crystal & symmetry & functional & result \\
\hline
AuP$_3$ & Pmmn, #59 & HSE06 & computed band-gap energy 0.00 eV \\
strontium yttrium ruthenate & Fm$\bar{3}$m, #225 & r2SCAN & electron band mass 0.80 m₀ \\
Nb$_2$Ni$_9$Au & P4/mmm, #123 & r2SCAN & position of the reflectivity dip 560 nm; R at the reflectance dip 62 % \\
ScNbGe & I4/mmm, #139 & r2SCAN & volume 18.9 Å^3/atom \\
GdBiOSe2 & P4/nmm & r2SCAN+rVV10 & distance to the convex hull 40 meV per atom; cohesion energy 4.89 eV atom⁻¹; ρ 7.60 g/cm³; DFT+SOC formation energy -1.826 eV atom⁻¹ \\
TlVHCl$_6$ & P1, #1 & r2SCAN+U+rVV10 & electron effective mass m$_n$* (density of states) 7.3 m₀; effective density of states in the conduction band at 300 K 4.9e+20 per cm³; ΔE to next CB (same spin) 0.44 eV; E$_{CBM}$(opposite spin) − E$_{CBM}$ 0.77 eV; effective mass (holes) 3.2 m₀; m*$_{DOS}$,h 2.5 m₀ \\
C26H29NO6 & P1 & r2SCAN+rVV10 & m$_e$* at 9° from the (100) plane normal 13 m₀; electron effective mass at 15° from the b axis 16 m₀; electron effective mass in a direction tilted 16 degrees from the perpendicular to the ab plane 40 m₀ \\
MnCoRh$_2$ & P4/mmm, #123 & r2SCAN & imaginary part of the interband dielectric function at 3 eV 15; imaginary part of the interband dielectric function at 5 eV 7.4 \\
Ir$_6$Be$_5$Si & Immm, #71 & HSE06 & computed band-gap energy 0.00 eV \\
Sc$_3$PdCu$_8$ & P3m1, #156 & r2SCAN & formation enthalpy -0.30 eV atom⁻¹ \\
Sc$_3$CoCu$_2$ & Cmmm, #65 & r2SCAN & bulk modulus 95 GPa \\
Ba$_2$MgO$_2$Cl$_2$ & I4/mmm, #139 & r2SCAN shifted to the HSE06 gap & long-wavelength refractive index 1.83; high-frequency dielectric constant ε$_∞$ 3.36; refractive index at a wavelength of 589 nm 1.86; long-wavelength birefringence 0.041; double refraction for 589 nm light 0.046; Abbe number 45 \\